Simulation summary

Crystal, System, Functional, Remark, "Binding energy of the Ti 2p3/2 photoemission line (zero at the Fermi level, calibrated using one measured line) [eV]"
clean C54-TiSi2(001) slab, "surface Ti atom (bonded to H and 8 Si, and to C and Si of the adsorbate; level with the adsorbate-free surface's top heavy atom) beside reacted SiMe3(OMe) (split into C3H9Si (on Si and Ti) and CH3O (on Ti)), coverage 0.64 × 10¹⁴ cm⁻²", PBEsol ΔSCF on r2SCAN+rVV10 geometries, "its lab check passed, but had no case like this; the thin slab distorts; the surface is metastable, as it has a lower form; its calibration, in a metal, may not carry over; other products may be lower", 453.82